Calculated properties

Compound & Space group & Case & Functional & Mean atomic volume [A^3/atom] \\
\hline
rhombohedral ordered ZnSe$_{0.5}$Te$_{0.5}$ & R3m, no. 160 & -1% uniaxial strain along [0001] & RPBE & 28.6 \\
tetragonal ordered Hf$_{0.5}$Zr$_{0.5}$O$_2$ & P$\bar{4}$m2, no. 115 & -1.5% biaxial strain in the (001) plane & GGA-PBEsol & 10.7 \\